DFT-r2SCAN predicts that AgPd7Ge2 [I4/mmm] has a volume per atom of 16.0 Å³ per atom.
DFT-r2SCAN predicts that Fe2Cu13Ge2S16 [P-43m] has a DOS at E_F of 0.38 per eV per atom.
DFT-r2SCAN predicts that PtRh6V2 [C2/m] has an ε_2 at 3 eV excluding the intraband (Drude) term of 22 and an ε_2 at 5 eV excluding the intraband (Drude) term of 5.1.
DFT-r2SCAN gives ZnGa5Al6 [C2/m] an absorption cross section per unit volume of a small sphere in water from 400 to 700 nm of 2.0 μm²/μm³ and an absorption cross section per unit volume of a small sphere in water from 700 to 1350 nm of 0.66 μm²/μm³.
DFT-r2SCAN gives Ag3Ga8Al2 [C2/m] an unscreened free-electron (Drude) plasma energy of 5.80 eV, a lowest unscreened intraband plasma energy over electric-field directions of 5.16 eV, a lowest plasmon energy of 13.44 eV, a −ε_1/ε_2 at 633 nm of 0.85, a percentage of solar radiation absorbed by an opaque slab of 22 % and a luminous transmittance T_lum for a 10 nm thin film of 11 %.
DFT-r2SCAN predicts that La3BC3 [Cmcm] has a V_zz at the B nucleus of -3.17 ×10²¹ V/m², a η of the EFG at B of 0.07, a modulus of the boron nuclear quadrupole coupling e²Qq/h of 3.11 MHz and a highest pure quadrupole resonance frequency of boron of 1.56 MHz.
DFT-r2SCAN gives Al3Rh2Y2 [C2/m] an optical dielectric constant (real part, 633 nm) of -3.9 and a dielectric loss factor ε″ at 633 nm wavelength of 14.
DFT-r2SCAN gives Pt5Pd5Zr2 [C2/m] a R at λ = 450 nm of 57 %, a R at λ = 550 nm of 58 %, a R at λ = 633 nm of 58 % and a R at λ = 650 nm of 58 %.
DFT-r2SCAN gives SrUO4 [Pbcm] a V_zz at the Sr nucleus of -1.05 ×10²¹ V/m², a η of the EFG at Sr of 0.91, a modulus of the strontium nuclear quadrupole coupling e²Qq/h of 7.77 MHz, a highest pure quadrupole resonance frequency of strontium of 1.20 MHz, a V_zz at the U nucleus of 53.0 ×10²¹ V/m² and a η of the EFG at U of 0.41.
DFT-r2SCAN gives Ag2AcBS4 [I222] an average electron effective mass of 0.58 m₀.
DFT-HSE06 gives NiAu2F8 [P21/c] a calculated minimum vertical gap between the valence and conduction bands of 3.97 eV and a calculated fundamental gap including spin–orbit effects of 3.79 eV.
r2SCAN+rVV10 predicts that TiGeSe3 [Pnma] has a bulk modulus divided by modulus of rigidity of 1.64, a longitudinal sound velocity of 3.15 km/s, a transverse sound velocity of 1.83 km/s, a mean sound velocity v_m of 2.03 km/s, a Debye characteristic temperature of 210 K and a κ_min of 0.46 W/(m K).
DFT-r2SCAN gives RhFe4Cr [F-43m] a net magnetization of 1.28 μB per atom.
r2SCAN+rVV10 gives Cs6Br3ClF2 [C2/m] a shortest Cs–F bond length of 3.07 Å, a shortest Cs–Cl bond length of 3.36 Å and a shortest Cs–Br bond length of 3.42 Å.
r2SCAN+U predicts that PuIn2O6 [P4_2/mnm] has a net magnetization of 0.22 μB per atom.
DFT-r2SCAN predicts that PtPrSb [P6_3mc] has a V_zz at the Sb nucleus of -7.24 ×10²¹ V/m², a η of the EFG at Sb of 0.00, a modulus of the antimony nuclear quadrupole coupling e²Qq/h of 95.0 MHz and a highest pure quadrupole resonance frequency of antimony of 28.5 MHz.
r2SCAN+rVV10 predicts that CuK2Br4 [P4/mmm] has a bulk modulus divided by modulus of rigidity of 1.66, a longitudinal sound velocity of 2.74 km/s, a transverse sound velocity of 1.58 km/s, a mean sound velocity v_m of 1.76 km/s, a Debye characteristic temperature of 163 K and a κ_min of 0.32 W/(m K).
r2SCAN+U+rVV10 gives Na4FeCl6F [F-43m] an energy offset ΔE to the next same-spin valence band of 0.00 eV.
DFT-r2SCAN gives Al2Mo [Cmcm] a calculated bandgap energy of 0.00 eV. In the lab, Al2Mo (phase not stated) shows a band gap of 0 eV (metallic, no gap).
DFT-r2SCAN gives Ti2ZrSr3O9 [P-3m1] a pressure coefficient of the band gap dE_g/dP of 14.5 meV/GPa, a calculated V(dE_g/dV) of -2.59 eV, a calculated V(∂E_g^dir/∂V) of -2.94 eV and a bulk modulus under hydrostatic loading of 179 GPa.
r2SCAN+rVV10 predicts that IrH2F6 [P21/c] has a T_N of 3.1 K, a T_MFA of 4.5 K, a Curie–Weiss θ of 0.30 K, a width of the magnon spectrum of 3.6 meV, a maximum magnon velocity of 0.92 km/s and a lowest magnon velocity of 0.43 km/s.
DFT-r2SCAN predicts that Ni2YP2 [P4/nmm] has a volume per atom of 14.2 Å³ per atom.
DFT-r2SCAN predicts that Bi8Ni8SI [P4] has an optical dielectric constant (real part, 633 nm) of 8.6 and a dielectric loss factor ε″ at 633 nm wavelength of 17.
DFT-r2SCAN predicts that In2Ir2CoFeTi2 [P-4m2] has a DOS at E_F of 0.45 per eV per atom.